Calculated properties

hybrid DFT (HSE06) predicts that the (001) surface of NbWB in Cmcm (7.9 Å film) has a work function Φ of 3.77 eV. DFT (LDA) predicts that the Ag₉Cu (110) surface in #47 (9.3 Å film) has a work function Φ of 4.74 eV. WC gives the Sr₂Ni₄GeSi (101̄0) surface in #164 (3.5 Å film) a work function Φ of 3.09 eV. DFT (PBEsol) gives the Sr₂Pb (001) surface in #62 (5.0 Å film) a work function Φ of 2.07 eV. LDA+SOC predicts that a (11-20) film of BaGeAs (about 9 Å thick, with Al for the outermost As) has a work function Φ of 3.52 eV. vdW-DF-C09 predicts that the BaMgIn₃ (100) surface in #119 (4.8 Å film) has a work function Φ of 2.79 eV. vdW-DF-C09 predicts that a (001) surface slab of RuFeIr₃ (about 10 Å thick (on the ordered crystal's own axes), with Co for the outermost Ir) has a work function Φ of 4.76 eV. r2SCAN+D3(BJ) predicts that the (11-20) surface of ScPd2Ga in P63/mmc (10.6 Å film) has a work function Φ of 4.22 eV. DFT (PBEsol) gives the (110) surface of IrCuAl2 in Cmme (8.6 Å film) a work function Φ of 4.78 eV. DFT (LDA) gives Se-site As in a sheet of GeSSe (5.56% As) (remark: doubtful) a work function Φ of 4.30 eV. DFT (r2SCAN) predicts that the BaCuGa₂ (001) surface in #63 (10.6 Å film) has a work function Φ of 2.94 eV. DFT (r2SCAN) predicts that the (11-20) surface of KRhTe2 in R3m (4.1 Å film) (remark: doubtful) has a work function Φ of 3.65 eV. vdW-DF-cx predicts that the CoNi (001) surface in #12 (15.1 Å film) has a work function Φ of 4.85 eV. DFT (r2SCAN) predicts that the (001) surface of Ag3Te2 in P-421m (20.5 Å film) has a work function Φ of 5.21 eV. hybrid DFT (HSE06) predicts that the neptunium (100) surface in #129 (6.8 Å film) has a work function Φ of 3.54 eV. r2SCAN+rVV10 predicts that the Ag₅Al₄ (100) surface in #139 (8.7 Å film) (remark: doubtful) has a work function Φ of 4.35 eV. r2SCAN+rVV10 predicts that the (10-10) surface of Y3IrNi2Al3 in P-62m (12.1 Å film) has a work function Φ of 3.21 eV. DFT (LDA) gives the aluminum diboride (101̄1) surface in #191 (18.3 Å film) a work function Φ of 4.56 eV. DFT (r2SCAN) gives the PtPd₈ (001) surface in #139 (3.9 Å film) a work function Φ of 5.08 eV. DFT (PBEsol) gives the Au₇Ag₆ (101̄1) surface in #166 (4.6 Å film) (remark: doubtful) a work function Φ of 4.97 eV. DFT (r2SCAN) gives the (001) surface of Cu7GaAl4 in P-1 (6.3 Å film) a work function Φ of 4.59 eV. DFT (r2SCAN) predicts that the manganese selenide (112̄0) surface in #194 (7.5 Å film) (remark: not the ground state) has a work function Φ of 4.88 eV. DFT (PBEsol) predicts that the (11-20) surface of V2SiN2S2 in P-6m2 (4.5 Å film) has a work function Φ of 5.75 eV. HSE12s gives the (10-10) surface of ScPd6Sn2 in P-62m (19.4 Å film) a work function Φ of 4.68 eV.